{"compound": "TaNbO₅", "space_group": "Pm", "system": "-0.75% uniaxial strain along [100]", "method": "PBE0", "theoretical smallest direct gap [eV]": 4.328}